[DFT (PBEsol)] Ga2Al2SnO8 (C2/m, No. 12), neutral Ga monovacancy (V(Ga)), relative to the pure elements, supercell of 39 atoms: defect formation energy = 10.19 eV
[DFT (PBE)] hcp zinc(10-10) surface, 13.8 Å thick film: surface energy = 0.59 J/m2; vs measured: Zn (P63/mmc): mean surface energy = 0.83 J/m² (solid at melting point)
[DFT (PBE)] ordered GaAs0.5Sb0.5(0 1 0) surface (Pmc21, No. 26), 14.6 Å thick film: surface energy = 0.39 J/m2
[r²SCAN+D4] AuBi2(1 1 1) surface (Fm-3m, No. 225), 12.3 Å thick film (remark: doubtful: it includes the strain energy of another functional's geometry): surface energy = 0.61 J/m2
[DFT (PBE)] strontium iodide (Fm-3m, No. 225), neutral Sr monovacancy (V(Sr)), Sr-rich environment, 24 atoms per supercell: defect formation energy = 6.36 eV
[revPBE] Ge3AsP2, sheet: E_mix (reference: GeP and GeAs sheets of the same type) = 5.468 meV/atom
[SCAN] Na6Cl5I (Cmmm, No. 65), neutral Na monovacancy (V(Na)) (site 1 of 4), relative to the pure elements, supercell of 24 atoms (remark: doubtful: it includes the strain energy of another functional's geometry): defect formation energy = 4.37 eV
[SevenNet-l3i5 (machine-learned potential)] SnGeSi2O8 (Imm2, No. 44) (remark: doubtful: the cell and its end members may not have kept one structure): mixing energy relative to SnSiO4 and GeSiO4 in the I41md structure = 25.09 meV/atom
[rev-vdW-DF2] Janus SnSSe, substitutional As on the Se site (As(Se)), doped with 11.1% arsenic: a = 3.781 Å, unit-cell edge length c = 5.889 Å, average bond length at the dopant site (3 nearest neighbors) = 2.729 Å, lattice volume change on a per-atom basis = -1.342 %
[PET-OMAD-S (machine-learned potential)] ordered In0.25Ga0.75Sb (P-43m, No. 215): G_Hill = 25.13 GPa, polycrystalline Young's modulus (Hill) = 64.13 GPa, second-order elastic constant C11 = 69.71 GPa, second-order elastic constant C12 = 36.72 GPa, second-order elastic constant C44 = 33.33 GPa, highest Γ-point phonon frequency of the simulation cell = 206.6 1/cm
[hybrid DFT (HSE06)] ordered Si0.5Ge0.5C, sheet: EA = 2.31 eV
[RPBE+D3] KInTe2 (I4/mcm), (101) surface, 5.7 Å film: EA = 2.53 eV
[DFT (r2SCAN)] Al5GaNP2As3 (Cm, No. 8), neutral As monovacancy (V(As)) (site 1 of 3), 36-atom host supercell: mean radial shift ⟨Δr⟩ of the defect's first neighbours (negative if inward) = -0.186 Å, maximum host-atom displacement = 0.564 Å
[DFT (PBEsol)] PdZnAl4 (R-3m): electronic DOS in a window of about ±0.2 eV centered on the Fermi energy = 0.306 states/eV per atom
[DFT (PBEsol)] Sr3CrN3(0001) surface (P63/m, No. 176), 5.2 Å thick film: surface energy = 0.67 J/m2
[DFT (PBE)] In3AlGa2N6 (Cm, No. 8): crystal density = 6.068 g/cm^3, average distance from each atom to its closest neighbor = 1.997 Å, a = 12.53 Å, cell parameter along the b axis = 3.365 Å, unit-cell edge length c = 7.992 Å, lattice angle β of the conventional cell = 104.8 °